Computed values

pristine TiN(100), reaction [C4H7O]* + Ru(PhEt)(Et-chd) → [C4H7O]Ru(PhEt)* + Et-chd (Ru(PhEt)(Et-chd) = (1-ethyl-1,4-cyclohexadiene)(ethylbenzene)ruthenium) at a full inhibitor layer of butanal (bound by butanal → C4H7O* + ½ H2; 5.6 per nm²), 1.78 nm² supercell, gas pressure 10 Pa
functional: transition-state theory on rev-vdW-DF2//r2SCAN+rVV10
remark: not checked against measurements; from a constrained structure, not a true saddle; with estimated vibrations
log10 of the reaction probability per collision (250 °C): -52.3

clean Mo(110), reaction MoO2Cl2 → MoO2Cl* + Cl* at a full inhibitor layer of (diethylamino)trimethylsilane (bound by SiMe3(NEt2) → C4H10N* + SiC3H9*; 1.3 per nm²), less one molecule per cell,, 1.54 nm² supercell, gas pressure 10 Pa
functional: transition-state theory on rev-vdW-DF2//r2SCAN+rVV10
remark: not checked against measurements; an upper limit; with estimated vibrations
log10 of the reaction probability per collision (400 °C): 0.0